Computed values

Within DFT (r2SCAN), L12 Pt$_{3}$In is found to have an electronic density of states near the Fermi level (within about 0.2 eV) of 0.725 states/eV per atom, an average Fermi velocity of 4.135 10⁵ m/s, a Hill-averaged shear modulus G$_{H}$ of 70.99 GPa, an E$_{VRH}$ of 192.2 GPa, an elastic modulus C$_{11}$ of 286.9 GPa and an elastic modulus C$_{12}$ of 186.1 GPa.
Within DFT (r2SCAN), cubic Li$_{2}$AgIn (F-43m) is found to have an electronic density of states near the Fermi level (within about 0.2 eV) of 0.309 states/eV per atom and an average Fermi velocity of 10.83 10⁵ m/s.
Within AM05, hexagonal RbZrBr$_{3}$ (P6$_{3}$/mmc) is found to have an electronic density of states near the Fermi level (within about 0.2 eV) of 0.476 states/eV per atom.
Within DFT (PBEsol), orthorhombic TaNb$_{2}$C$_{3}$ (Immm) (uniaxial strain ε = -0.75% along [001]) is found to have an electronic density of states near the Fermi level (within about 0.2 eV) of 0.329 states/eV per atom, a strain energy of 0.998 meV per atom and an axial stress under uniaxial loading (tensile positive) of -3.764 GPa.